Formula	Symmetry	Case	Method	Remark	Result
thortveitite-type Ca<sub>2</sub>As<sub>2</sub>O<sub>7</sub>	-	(110)-oriented surface	the study of adsorption in HSE06 (starting from r2SCAN's structures)	-	hydrogen adsorption energy calculated with the HSE06 hybrid functional 0.80 eV
ordered Zr<sub>0.25</sub>Ti<sub>0.75</sub>N	Cmmm, No. 65	(201)-oriented surface	the study of adsorption in HSE06 (starting from r2SCAN's structures)	-	hydrogen adsorption energy calculated with the HSE06 hybrid functional -0.17 eV; E<sub>ads</sub> of OH (HSE06) -1.647 eV; ΔE<sub>ads</sub>(H) − ΔE<sub>ads</sub>(OH) (HSE06) 1.47 eV
ZrKCs<sub>2</sub>OF<sub>5</sub>	I4mm, No. 107	(100)-oriented surface	the study of adsorption in HSE06 (starting from r2SCAN's structures)	at this coverage	hydrogen adsorption energy calculated with the HSE06 hybrid functional 1.35 eV
Ti<sub>2</sub>Hf<sub>3</sub>Ge<sub>3</sub>	P6<sub>3</sub>/mcm, No. 193	(0001)-oriented surface	the study of adsorption in HSE06 (starting from r2SCAN's structures)	-	hydrogen adsorption energy calculated with the HSE06 hybrid functional -1.66 eV; nitrogen adsorption energy calculated with the HSE06 hybrid functional -2.93 eV; HSE06 adsorption energy difference ΔE_H* − ΔE_N* 1.27 eV
YHfN2	R-3m	(10-14) surface	the study of adsorption in HSE06 (starting from r2SCAN's structures)	-	hydrogen adsorption energy calculated with the HSE06 hybrid functional -0.29 eV
GaBe<sub>2</sub>CuTe<sub>4</sub>	I-42m, No. 121	(102)-oriented surface	the study of adsorption in HSE06 (starting from r2SCAN's structures)	at this coverage	hydrogen adsorption energy calculated with the HSE06 hybrid functional 0.51 eV
In<sub>2</sub>Ti<sub>5</sub>Sb	I4/mmm, No. 139	(114)-oriented surface	the study of adsorption in HSE06 (starting from r2SCAN's structures)	-	hydrogen adsorption energy calculated with the HSE06 hybrid functional -1.556 eV; E<sub>ads</sub> of CO (HSE06) -3.11 eV; ΔE<sub>ads</sub>(H) − ΔE<sub>ads</sub>(CO) (HSE06) 1.55 eV
Sn<sub>2</sub>BaP<sub>2</sub>	R-3m, No. 166	(0001)-oriented surface	the study of adsorption in HSE06 (starting from r2SCAN+rVV10's structures)	at this coverage	hydrogen adsorption energy calculated with the HSE06 hybrid functional 1.01 eV
orthorhombic Sr<sub>2</sub>Si	Pnma, No. 62	(001)-oriented surface	the study of adsorption in HSE06 (starting from r2SCAN's structures)	at this coverage	hydrogen adsorption energy calculated with the HSE06 hybrid functional -0.28 eV
cubic ZrB	-	(110)-oriented surface	the study of adsorption in HSE06 (starting from r2SCAN's structures)	-	hydrogen adsorption energy calculated with the HSE06 hybrid functional -1.251 eV
PtBaAs<sub>2</sub>	Cmcm, No. 63	(010)-oriented surface	the study of adsorption in HSE06 (starting from r2SCAN's structures)	-	hydrogen adsorption energy calculated with the HSE06 hybrid functional -0.57 eV; sulfur adsorption energy calculated with the HSE06 hybrid functional -1.614 eV; HSE06 adsorption energy difference ΔE_H* − ΔE_S* 1.04 eV
delafossite InAgO<sub>2</sub>	-	(01-12)-oriented surface	the study of adsorption in HSE06 (starting from r2SCAN's structures)	at this coverage	hydrogen adsorption energy calculated with the HSE06 hybrid functional -0.17 eV